Simulation summary

## HgS (Pnma)
PBEsol+D3 results
electron band mass: 0.33 m_0
measured: HgS (sphalerite, F-43m): electron mass = 0.045 m_e

## InGa2TeSe2 (Cm), ultrathin sheet, number of layers: 2
HSE12s results
electron band mass: 0.17 m_0

## K2SrZn2Se2S2 (Cm)
GGA-PBEsol results
electron band mass: 0.25 m_0

## Hf3PtS8 (P2/m), ultrathin sheet, number of layers: 2
r2SCAN+D3(BJ) results
electron band mass: 0.57 m_0

## NaSe (P63/mmc)
GGA-PBEsol results
electron band mass: 0.22 m_0

## MnS2O6F2 (P-3), ultrathin sheet, number of layers: 2
LDA+U results
electron band mass: 0.64 m_0

## ordered Ba0.5Sr0.5Se0.75Te0.25 (Pmmm)
r²SCAN results
remark: doubtful
electron band mass: 0.40 m_0

## Al2YBiO6 (Cm)
GGA-PBEsol results
electron band mass: 0.51 m_0

## In2Te5(II) (C2/c), ultrathin sheet, number of layers: 3
vdW-DF-cx results
electron band mass: 0.27 m_0

## Pd5O8 (F-43m)
DFT-LDA results
remark: doubtful: the gap is so narrow that the bands may be inverted
electron band mass: 0.98 m_0

## ordered In0.6Ga0.4P0.4As0.6 (Cm)
HISS results
electron band mass: 0.07 m_0

## ordered In0.5Ga0.5B2As3 (Cm)
SCAN results
remark: doubtful
electron band mass: 0.28 m_0

## ZnCdHg4Se2Te4 (C2)
AM05 results
electron band mass: 0.29 m_0

## LaTaN2O (P21/m)
r2SCAN+D3(BJ)-ATM results
electron band mass: 0.69 m_0

## ScBi2SbSe6 (Cm), sheet, 2 layers
rVV10 results
electron band mass: 0.22 m_0

## Na9Ag3Sb4O16 (P2)
r²SCAN results
electron band mass: 0.40 m_0